DFT results

r2SCAN+rVV10 gives the (110) tetragonal GaPdRhZn surface (P4mm, No. 99) (8.6 Å slab) a DOS within ~0.2 eV of EF of 0.333 states/eV per atom.
HSE06 predicts that the (100) tetragonal Al2NbTa2 surface (P4/mbm, No. 127) (13.9 Å slab) has a DOS within ~0.2 eV of EF of 0.444 states/eV per atom.
r2SCAN+rVV10 gives the (010) monoclinic Ca2RuSi2 surface (C2/m, No. 12) (4.3 Å slab) a DOS within ~0.2 eV of EF of 0.666 states/eV per atom.
SOGGA predicts that the (010) orthorhombic GeLa3Pd3 surface (Imm2, No. 44) (10.8 Å slab) has a DOS within ~0.2 eV of EF of 0.680 states/eV per atom.